MgZnF4(1 0 0) surface [Cmmm, No. 65], 13.4 Å film by GGA-PBE -> ionization energy 8.98 eV
Mg3ZnO4(1 0 0) surface [I4/mmm, No. 139], 8.5 Å film by GGA-PBE -> ionization energy 4.83 eV